1. Rh2Cu7 (space group P-31m): SevenNet-l3i5 (machine-learned potential) lowest zone-center optical phonon frequency (negative if imaginary) 70.68 1/cm
2. Al6NAs5 (space group R3): HSE06 ΘD (elastic) 438.4 K
3. TiVB6 (space group Cm): PBEsol formation energy -0.57 eV/atom
4. SrSiO3 (space group Pm-3m), -1% biaxial strain in the (001) plane: r2SCAN electron effective mass m* 0.34 m_e